formula; case; functional; remark; ¹⁷O quadrupole coupling constant (C_Q) [MHz]; quadrupolar asymmetry
amorphous InGaZnO4; "O atom (bonded to 1 In, 2 Ga and 1 Zn; 3.17 Å from the defect) at an O vacancy holding one H (charge -1; as H on metal; the missing O was bonded to 1 In, 1 Ga and 2 Zn; nearest metals Ga at 1.7 Å, Zn at 2.0 Å, Zn at 2.4 Å, In at 3.1 Å and Ga at 3.2 Å)"; r2SCAN; "such values missed their lab check; a learned potential made the glass; it may ionize in a larger cell; metals trap two of the electrons, and in HSE06 such forms are almost never as stable as charge +1"; -2.31; 0.62